DFT results

Crystal & Symmetry & Case & Method & Remark & Result \\
\hline
SrMgZnN2 & I4mm & - & DFT-r2SCAN & - & volume per atom 16.2 Å³ per atom \\
orthorhombic TiVSn$_2$O$_8$ & No. 71 & - & PET-OMat-S (machine-learned potential) & without LO-TO splitting & highest Γ-point phonon frequency 739 cm^-1 \\
rhombohedral InGa$_4$P$_2$As$_3$ & No. 160 & -2.4% biaxial strain in the (0001) plane & r2SCANh & - & volume per atom 21.9 Å³ per atom \\
orthorhombic TiAg & No. 51 & - & HISS & - & theoretical E$_g$ 0.00 eV \\
tetragonal Pd$_4$AgGaP & No. 123 & - & DFT-HSE06 & - & formation energy per atom -0.58 eV/atom \\
tetragonal Zn$_4$InHg$_3$Al$_4$ & No. 107 & - & PET-OMAD-S (machine-learned potential) & - & volume per atom 18.5 Å³ per atom \\
trigonal Al$_4$N$_3$P & No. 156 & - & DFT (LDA) & - & volume per atom 12.1 Å³ per atom \\
orthorhombic TaIrAu & No. 44 & - & SevenNet-0 (machine-learned potential) & doubtful: it relaxed to a cell whose proportions differ from the given one's by over 8%; without LO-TO splitting & highest Γ-point phonon frequency 153 cm^-1 \\
rhombohedral Cd$_2$Mg$_2$SeTe$_3$ & No. 160 & - & DFT-PBEsol & - & volume per atom 32.0 Å³ per atom \\
Ca2AuO2Br & R-3m & - & DFT-r2SCAN & - & theoretical E$_g$ 3.25 eV \\
tetragonal Ca$_4$AsSeSCl & No. 119 & -1% uniaxial strain along [100] & DFT-PBEsol & doubtful & average ε$_∞$ 6.205; direction-averaged n(0) 2.491 \\
trigonal SrNiTeO$_6$ & No. 149 & - & DFT-HSE06 & - & theoretical E$_g$ 3.30 eV \\